Simulation summary

Calculations on Ru₃Si [Fm3̄m] with PET-OMat-S (machine-learned potential) yield a lowest q = 0 optical phonon frequency ν_opt (minus sign if imaginary) of 138.7 cm-1.